formula & space group & system & method & remark & result \\
\hline
ordered Mg0.125Zn0.875Se & F-43m & platinum at the magnesium position (PtMg), an ordered alloy, with the pure elements as reservoirs & rev-vdW-DF2 with HSE06 band edges & not checked against measurements & formation energy (EF = Eg/2) 4.03 eV; favored charge state for the Fermi level at the gap center 0.00 e \\
Al4Sb3As & P-43m & W on Al's site, an ordered alloy, with the pure elements as reservoirs & HSE06 & a hybrid suits this metal reservoir poorly; not checked against measurements & formation energy (EF = Eg/2) 4.04 eV; favored charge state for the Fermi level at the gap center 0.00 e; charge-state +1 formation energy (EF at the VB maximum) 3.40 eV; charge-state 0 formation energy (EF at the VB maximum) 4.04 eV \\
ordered Mg0.75Cd0.25Te & P-43m & interstitial platinum (Pt_i), an ordered alloy, with the pure elements as reservoirs & rev-vdW-DF2 with HSE06 band edges & a lower state may be missing; not checked against measurements & formation energy (EF = Eg/2) 1.29 eV; favored charge state for the Fermi level at the gap center 0.00 e \\
orthorhombic Sb2Se3 & Pnma & oxygen at the selenium position (OSe), on the 4c site with 3 Sb neighbours at a mean 2.76 Å, with the pure elements as reservoirs & r²SCAN+rVV10 with HSE06 band edges & a lower state may be missing; not checked against measurements & formation energy (EF = Eg/2) -1.13 eV; favored charge state for the Fermi level at the gap center 0.00 e \\